Calculated properties

At the DFT (r2SCAN) level, Co5ZnGe3 in P6_3/mcm shows a magnetic polarization J of 0.50 T and a spin polarisation at the Fermi level of -39 %.